crystal & space group & system & method & remark & result \\
\hline
O diffusion into the Ru(10$\bar{1}$1) surface & - & 1.5 O atoms/nm², from its most stable site on the surface to that up to 2.15 Å deep & BEEF-vdW on rescaled rev-vdW-DF2 geometries & the same calculation in rev-vdW-DF2 missed its lab check & overall ΔE‡ (no ZPE correction) 3.11 eV \\
amorphous HfO$_2$ surface with OH at an areal density of 6.7 nm⁻² & - & surface Hf atom (bonded to 7 O, and to Cl of the adsorbate; 3.6 Å below the adsorbate-free surface's top heavy atom) beside intact adsorbed WCl6, coverage 0.84 per nm² & r²SCAN ΔSCF on r²SCAN+rVV10 geometries & its lab check passed, but had no case like this; one small patch, and a learned potential made the glass; its calibration, in a metal, may not carry over; at best metastable, as a reacted form is lower; a bond of the surface opens; less sure for a transition metal in a compound & E$_B$(Hf 4f7/2) (adsorbate-free surface E$_{vac}$ = 0, calibrated to one experimental line) 20.96 eV \\
gaseous ZnH(tBu) & - & name: (tert-butyl)hydridozinc & binary-encounter-Bethe (BEB) theory on Hartree-Fock orbitals with an ωB97M-V threshold & this method missed its lab check & maximum total electron-impact ionization cross section 14.1 Å² \\
Ge(100)(2×1)-F, one F atop each dimer atom & - & etch step (*Ge)GeF3 + Br(g) → *Ge• + GeBrF3(g) (Br• breaking the last Ge-Ge back bond; once the site has reacted with 2 F2), 1.28 nm² cell & HSE06-D3(BJ)//r²SCAN+rVV10 with a ωB97M-V cluster correction & not checked against measurements; other bonds change too; without the halogen atom's spin-orbit coupling & ΔE (separated reactants → separated products) -0.91 eV; ΔE$_{rxn}$ (separated reactants → adsorbed products, before desorption) -1.58 eV \\
HfZrO4 & Pc & Mg on Hf's site next to W on Hf's site, polar orthorhombic phase, Hf and Zr in alternate (001) planes, charge +1, spin 1/2, about C1 symmetry, nucleus: Zr with 7 O at 2.02 to 2.28 Å, 2.28 Å from the atom with the most spin & r²SCAN on HSE06 geometries & the isotropic part is numerically unsure by about 3 MHz; the isotropic part lacks core polarization; in a test radical the isotropic part was over 25% off the all-electron value & isotropic hyperfine parameter a for zirconium-91 9.89 MHz \\
AlSb (space group F-43m) doped with O to 1.1×10²¹ cm⁻³ (6.25% substitution of Sb) & - & periodic array of neutral dopants, at the undoped r2SCAN+rVV10 lattice, site symmetry 3m, no spin-orbit coupling & LAK on r²SCAN geometries & not checked against measurements & theoretical center energy of the second-lowest majority-spin in-gap band relative to E$_v$ 1.53 eV; theoretical E − E$_V$ at the bottom of the second-lowest majority-spin in-gap impurity band 1.26 eV; theoretical top of the second-lowest in-gap impurity band (majority spin) vs. VBM 1.68 eV; filling of the second-lowest majority-spin impurity band in the gap 0.0 %; O site projection of the second-lowest spin-majority in-gap defect band 4 %; contribution of the neighbors of O to the second-lowest majority-spin impurity band in the gap 29 % \\
tantalum nitride (TaN) & P$\bar{6}$m2 & self-supporting film (orientation (0001), thickness 0.72 nm), 5 atomic layers, both faces Ta-terminated, with 6.7 H atoms/nm² adsorbed in an ordered layer on the top face, 300 K, current along [1-100] & DFT (r2SCAN) & not checked against measurements; magnetic here, unlike the bulk, perhaps spuriously; functionals differ widely on its moments; not relaxed again in its lowest spin state; another spin state competes & G$_{ball}$/W 4.06 G₀/nm; conductance per unit cross-section in the ballistic limit 0.435 ×10¹⁵ S/m²; ballistic conductance per unit area relative to bulk 12.2; electrical conductivity normalized to the bulk value for the same constant relaxation time 10.9; percentage of ballistic conductance carried by majority-spin electrons 29 %; ballistic conductance relative to the clean film along the same crystal direction 0.683 \\
cubic BN & - & S$_{\mathrm{N}}$-H$_{\mathrm{i}}$ associate, charge +1, spin 1/2, about Cs symmetry, nucleus: B with 4 N at 1.53 to 1.59 Å, 2.21 Å from the atom with the most spin, mean of 2 alike & hybrid DFT (HSE06) & this charge is never the stable one; in a test radical the isotropic part was over 25% off the all-electron value & A(¹¹B) principal value (smallest in magnitude) 11.8 MHz; intermediate-magnitude principal value of the ¹¹B hyperfine tensor 13.8 MHz; principal ¹¹B hyperfine coupling constant with the largest absolute value 15.9 MHz; core-polarization contribution to the ¹¹B isotropic hyperfine coupling constant -0.04 MHz \\
CuPd & Pm-3m & in shear on (110) along [1-11], other stresses relaxed & DFT (r2SCAN) & so low a stress is rough, and there may be a later peak; past the first instability in r2SCAN & τ$_{true}$(γ = 12.2%) 1.34 GPa; τ$_{true}$(γ = 14%) 0.91 GPa \\
a single Ni adatom on Ta(110) under 3% of biaxial tension & - & - & transition-state theory on r²SCAN+rVV10 & not checked against measurements; the program warned about an electronic state & single-path hopping rate in the most favorable direction at 25 °C 1600 s⁻¹; single-path hopping rate in the most favorable direction at 100 °C 110000 s⁻¹; single-path hopping rate in the most favorable direction at 250 °C 1.2e+07 s⁻¹; single-path hopping rate in the most favorable direction at 400 °C 1.7e+08 s⁻¹ \\
orthorhombic (Pca2_1) Hf$_{0.5}$Zr$_{0.5}$O$_2$(001) ferroelectric capacitor with Ta-terminated TaN(111) electrodes at zero bias & - & 8 cation planes thick, ordered alloy, rock-salt TaN strained to fit the film, abrupt single-domain model, polarization counted from cubic fluorite, with 1/2 O added for each outermost cation at its top interface, polarized toward the top interface, at the interface that the polarization points away from & r²SCAN+rVV10 & not checked against measurements; an electrode reconstructed & distance between the film's outermost cation plane and the first electrode plane 2.81 Å; first-layer buckling of the electrode 0.12 Å; area-normalized Bader charge of the adjacent half-electrode 4.99 e/nm²; mean Bader charge on the outermost oxygen atoms of the film -1.35 e; maximum height of the film's O atoms above its outermost cation plane 1.58 Å \\
Al$_2$O$_3$ on arsenic-terminated (001) In$_{0.5}$Ga$_{0.5}$As & - & added O atom (bonded to 1 H at 0.96 Å and 2 Al at 1.84 to 1.98 Å; 0.7 Å into the amorphous Al2O3 from the interface) at an As dangling bond (backed by one Al, one Ga and one In) with added OH (charge -2; 0.1 Å into the In0.5Ga0.5As from the interface) in a stack & hybrid DFT (HSE06) & one small model of the interface; the alloy is an ordered stand-in; the passivant doesn't stay bonded at the defect; the defect has rebonded away from its first site & q_O (IAO, ground state) -0.78 e \\
SrTiO$_3$ (perovskite, 8 f.u. cell, 4 Ba in place of Sr) & - & one quasi-random cell, (110) film at -2% biaxial strain, space group Ama2, pseudocubic axes a ≤ b & DFT (LDA) & the same calculation in PBEsol on the r2SCAN+rVV10 structure missed its lab check; for one orientation of the dopants & ε$_∞$ along a 6.29; high-frequency relative permittivity ε$_∞$ in the b direction 6.29; ε$_∞$ (E ∥ c) 6.50 \\
bulk GaN (P63mc) in which zirconium occupies 2.78% of the gallium positions (impurity density 1.2×10²¹ cm⁻³) & - & periodic array of neutral dopants, at the undoped r2SCAN lattice, no spin-orbit coupling & DFT (r2SCAN) & not checked against measurements & band velocity renormalization v/v$_{undoped}$ at the Fermi surface (corrected for Brillouin-zone folding) 0.96; Bloch spectral weight of the unfolded band at the Fermi level E$_F$ 94 %; fraction of the band's weight on zirconium at the Fermi surface 3.1 %; projected weight of the undoped band on the atom to be replaced, at the Fermi surface 1.0 % \\
amorphous 2:3:1 indium-gallium-zinc oxide & - & In atom (bonded to 6 O; 3.69 Å from the defect) at an O vacancy (charge +2; the missing O was bonded to 1 In and 2 Ga; nearest metals Ga at 1.9 Å, In at 2.0 Å, Ga at 2.2 Å, In at 2.9 Å and Ga at 3.6 Å) & DFT (r2SCAN) & not checked against measurements; a learned potential made the glass; includes a lasting rearrangement of the glass; without the cell's charged background, about 0.2 eV higher per unit of positive charge; with the core hole its sign may differ & initial-state In 1s core-level binding energy shift relative to the In average in the defect-free film -0.15 eV; initial-state contribution to the In 1s binding energy shift, referenced to the same atom with no defect present 0.14 eV \\
interstitial H near the interface of SiO2 on Si(001) under 1.5% biaxial tension & - & 1.2 Å into the amorphous SiO2 from interface 1, bonded to 1 Si at charge +1, bonded to 1 H at charge -1 & hybrid DFT (HSE06) & one site in one model; a metastable level; its rebonding leaves an atom further out short of a bond; the defect moves or rebonds away from this site; the H stays a proton, with its electrons on the stack's own atoms; not converged with the cell's size; its depth differs with its charge; this method missed its lab check & defect level (0/-1) above E$_V$ of silicon 0.75 eV; separation of the Si conduction-band bottom from the 0/-1 charge-state transition level, E$_{CBM}$ − ε 0.13 eV; thermodynamic charge-state transition energy (0/-1) measured from the valence band top of amorphous SiO$_2$ 4.35 eV; E$_{CBM}$(a-SiO$_2$) − ε(0/-1) 3.13 eV \\
elementary step Rh(CO)$_2$* → Rh(CO)* + CO* over the Al/Rh termination of RhAl(110) after deposition of 11.9 Al atoms per nm² & - & 1.01 nm² cell & harmonic transition-state theory on RPBE//rev-vdW-DF2 & the barrier may be too high, as the path starts above the reactants' lowest state & log10 of the forward rate coefficient in s⁻¹ at 200 °C 2.1; log10 of the forward rate coefficient in s⁻¹ at 300 °C 3.9; log10 of the forward rate coefficient in s⁻¹ at 400 °C 5.1 \\
H grain-boundary diffusion in fcc Cu along the Σ5 (310)[001] symmetric tilt boundary & - & - & DFT-PBEsol & the same calculation in r2SCAN missed its lab check & energy of the segregated solute minus that at its most stable site in bulk Cu -0.22 eV \\
solid Ca(C9H23N3)(C2H12B2N)2 (C9H23N3 has SMILES CN(C)CCN(C)CCN(C)C, C2H12B2N has SMILES [BH3-][N+]([BH3-])(C)C) & - & molecular crystal, space group P21/c, 4 formula units per primitive cell, hypothetical packing copied from the Ba analogue & rev-vdW-DF2 & - & D$_{calc}$ 1.002 g/cm3; unique-axis lattice constant 17.919 Å \\
bare GaAs (110) substrate & - & surface As atom (bonded to 3 Ga, and to F of the adsorbate; 0.4 Å below the adsorbate-free surface's top heavy atom) beside reacted XeF2 (split into Xe (with no bond to the surface), F (on Ga) and F (on As)), coverage 0.74 per nm² & HSE06 ΔSCF on r²SCAN+rVV10 geometries & its lab check passed, but had no case like this; other products may be lower & binding energy offset of the arsenic 3d5/2 photoemission peak from the substrate's own peak 1.39 eV \\
aluminum nitride (AlN) & - & Mg$_{\mathrm{Al}}$-H$_{\mathrm{i}}$ associate, net spin 1 μB at charge +1 and 0 μB at charge 0 & hybrid DFT (HSE06) & - & total mass-weighted distortion ΔQ (+1/0) 1.15 amu^½ Å; largest atom displacement on changing charge state, +1/0 0.13 Å \\
uncoated GaN(10$\bar{1}$0) substrate & - & ordered monolayer of the thiol C11H24OS (R-SH → RS* + H*, R = 11-hydroxyundecyl, H* on a surface anion), 2.43 molecules per nm², 2 per cell & r²SCAN+rVV10 on rev-vdW-DF2 geometries & this kind of calculation missed its lab check; such changes were mostly too negative & Φ$_{coated}$ − Φ$_{uncoated}$ (step in E$_{vac}$ at zero band bending) -0.10 eV \\
bare TiN (100) substrate & - & S atom (in FS; bonded to F, and to 2 Ti of the surface) of reacted SF4 (split into FS (on Ti) and 3 × F (on Ti)), coverage 0.86 per nm² & PBEsol ΔSCF on r²SCAN+rVV10 geometries & not checked against measurements; other products may be lower & XPS chemical shift of S 2p3/2 vs. S bonded to 4 F in SF$_4$(g) (adsorbate-free surface work function added) -11.41 eV \\
Ia-3 phase of In$_2$O$_3$ with antimony incorporated at 1.56% of its indium sites (4.8×10²⁰ dopants per cm³) & - & periodic array of neutral dopants, site beside 6 O, at the undoped r2SCAN lattice, no spin-orbit coupling & LAK on r²SCAN geometries & the same calculation in HSE06 missed its lab check & theoretical doping-induced band gap change between the host-like band edges -0.092 eV \\
gas-phase oxidative addition Ru(Me-amd)2(CO) + Si2H6 → Ru(Me-amd)2(SiH3)2(CO) & - & Me-amd: N,N'-dimethylacetamidinate & ωB97X-D3(BJ) & - & entropy of activation at 298 K with respect to the free reactants (singlet channel, 1 bar standard state) -189.0 J/(mol K); ΔZPE‡ (singlet, relative to separated reactants) 9.1 kJ mol⁻¹ \\
Al(CH3CH(CH2)CH3)2(CH3O) adsorbed on Al-terminated D023-ZrAl3(110) & - & - & detailed balance with unit sticking on optB88-vdW//rev-vdW-DF2 & the same calculation in rev-vdW-DF2 missed its lab check on binding energies; some starts fell apart, so it may be short-lived & log10 of the desorption rate constant in s⁻¹ at 200 °C -3.8; log10 of the desorption rate constant in s⁻¹ at 300 °C 0.2; log10 of the desorption rate constant in s⁻¹ at 400 °C 3.1 \\
aluminum arsenide (AlAs) & - & Mo$_{\mathrm{Al}}$ center & DD-RSH-CAM & - & zero-phonon line energy E$_{ZPL}$ for capture of a hole by the defect with charge 0 1.15 eV; d$_{FC}$ (hole capture, initial charge state 0) 0.27 eV; mean phonon energy ħω for hole capture at q = 0 33 meV; Huang–Rhys factor S (lower bound, hole capture, q = 0) 8.3; classical barrier ΔE$_b$ for non-radiative hole capture in the 0 charge state 0.71 eV; peak photon energy emitted if hole capture by the 0 charge state is radiative 0.88 eV \\
beta-Ga2O3 & C2/m & F on O's site next to Fe on Ga's site, charge +1, spin 5/2, on the O site with 3 Ga at a mean 1.91 Å and the Ga site with 6 O at a mean 2.00 Å, about C1 symmetry, nucleus: F with 2 Ga at 1.92 to 2.20 Å and 1 Fe at 2.19 Å, part of the defect, 2.19 Å from the atom with the most spin & r²SCAN on HSE06 geometries & in a test radical the isotropic part was over 25% off the all-electron value & isotropic part of the fluorine-19 hyperfine coupling 55.1 MHz; anisotropic ¹⁹F hyperfine constant b (A∥ = a + 2b) 15.8 MHz \\
Al(CH$_3$)Cl$_2$ adsorbed on Al/Cu-terminated θ-CuAl$_2$(101) & - & - & rev-vdW-DF2 & - & shortest Al-Cu distance (adsorbate Al, surface Cu) 2.38 Å; shortest Al(adsorbate)–Al(surface) bond length 2.98 Å; shortest Cl-Al distance (adsorbate Cl, surface Al) 2.31 Å; intra-adsorbate Al–C bond length 1.95 Å; intra-adsorbate C–H bond length 1.10 Å; r$_{max}$(Al–Cl), adsorbate-internal bonds 2.42 Å \\
cubic diamond (C) & - & Be$_{\mathrm{C}}$-V$_{\mathrm{C}}$ associate, charge -2, spin 1, about C3v symmetry & hybrid DFT (HSE06) & - & combined contribution of all beryllium atoms to the net spin magnetisation -0.02 electrons; combined contribution of all carbon atoms to the net spin magnetisation 2.02 electrons \\
AlOF in the amorphous phase & - & ligand transfer F* + HBr → Br* + HF, which hands Br to a top Al atom (originally bonded to 4 F and 2 O), 1.39 nm² cell & transition-state theory on HSE06-D3(BJ)//r²SCAN+rVV10 & r2SCAN+rVV10 missed its lab check on barriers; a higher saddle may lie on the way; one site of one small amorphous model; the barrier may be largely the molecule's release from another site; the starting site has a lower form & log10 of the reaction rate per free site (s⁻¹) from the gas at 1 Torr and 150 °C -1.1; log10 of the reaction rate per free site (s⁻¹) from the gas at 1 Torr and 250 °C -0.5; log10 of the reaction rate per free site (s⁻¹) from the gas at 1 Torr and 350 °C -0.1; log10 of the surface reaction rate constant in s⁻¹ at 150 °C, from the adsorbed state 2.7; log10 of the surface reaction rate constant in s⁻¹ at 250 °C, from the adsorbed state 4.5; log10 of the surface reaction rate constant in s⁻¹ at 350 °C, from the adsorbed state 5.7 \\
palladium silicide (PdSi) & Pnma & self-supporting film (orientation (100), thickness 0.84 nm), 12 atomic layers, both faces Si-terminated and cut 0.97 Å above the next Pd layer, 300 K, current along [010] & PBEsol + non-self-consistent spin-orbit coupling on rescaled r²SCAN geometries & not checked against measurements & ballistic conductance per width G/W at -0.2 eV relative to the Fermi level 6.08 G₀/nm; ballistic conductance per width G/W at -0.1 eV relative to the Fermi level 5.51 G₀/nm; ballistic conductance per width G/W at +0.1 eV relative to the Fermi level 5.51 G₀/nm; ballistic conductance per width G/W at +0.2 eV relative to the Fermi level 4.93 G₀/nm \\